At the r2SCAN+rVV10 level, LiTlPbCl4 (lithium thallium lead chloride) (space group P2_1/m) shows a valence-band separation E_v1 − E_v2 of 0.00 eV.
According to r2SCAN+U, Cu5Se4O12Cl2 (space group P2_1/c) has a distance between the nearest selenium and oxygen atoms of 1.69 Å, a distance between the nearest copper and oxygen atoms of 1.91 Å and a distance between the nearest copper and chlorine atoms of 2.29 Å.
According to DFT (r2SCAN), BiGa2IrO8 (bismuth gallium iridium oxide) (space group Cmmm) has an average Bader charge of Bi of 2.59 e, an average Bader charge of Ga of 2.04 e, an average Bader charge of Ir of 2.16 e and an average Bader charge of O of -1.10 e.
According to DFT (r2SCAN), Zr13Fe2 intermetallic (space group P-1) has an elastic constant C11 of 146 GPa, an elastic constant C12 of 64.2 GPa, an elastic constant C13 of 64.8 GPa, an elastic constant C22 of 140 GPa, an elastic constant C23 of 70.6 GPa and an elastic constant C33 of 143 GPa.
According to hybrid DFT (HSE06), Lu2CuS2O14Te2 (space group P-1) has a largest absolute integrated magnetization in any Cu atomic sphere of 0.76 μ_B.
At the DFT (r2SCAN) level, Ca2Au3Zn4Al intermetallic (space group P-4m2) shows a distance between the nearest gold and zinc atoms of 2.53 Å, a distance between the nearest zinc and aluminum atoms of 2.61 Å and a distance between the nearest calcium and zinc atoms of 3.18 Å.
According to r2SCAN+rVV10, K2GeOS2 (space group C2/m) has an average Bader volume of K of 21.9 Å^3, an average Bader volume of Ge of 11.3 Å^3, an average Bader volume of O of 19.9 Å^3 and an average Bader volume of S of 36.6 Å^3.
According to DFT (r2SCAN), Hf2Co3Sn2 (space group R3m) has a D(E_F) with spin-orbit interaction of 0.55 per eV per atom.
According to DFT (r2SCAN), Sr8Pd3Pt2 intermetallic (space group Cmmm) has a lightness (L*) of 80, an a* coordinate in CIELAB color space of -1, a color parameter b* of 12 and a chroma (C*_ab) of 12.
At the DFT (r2SCAN) level, RuPd intermetallic (space group P4/nmm) shows an unscreened free-electron (Drude) plasma energy of 7.25 eV, a minimum unscreened plasma energy over polarizations of 5.19 eV, a lowest plasmon energy ħω_pl of 9.46 eV, a plasmonic figure of merit −ε′/ε″ at 633 nm of 0.78, an α_s (opaque sample) of 22 % and a luminous transmittance T_lum for a 10 nm thin film of 9 %.
At the DFT (r2SCAN) level, Ca2Au3GaAl4 intermetallic (space group P-4m2) shows an Al 3p PDOS per atom integrated over occupied states of 2.5 and a centre of gravity of the occupied Al 3p states with respect to the Fermi energy of -3.21 eV.
According to DFT (r2SCAN), NbCoRhZn intermetallic (space group F-43m) has a plasma frequency of 2.44 eV, an rms electron group velocity at E_F of 2.78 ×10⁵ m/s and an electrical resistivity times electron MFP of 24.8 ×10⁻¹⁶ Ω m².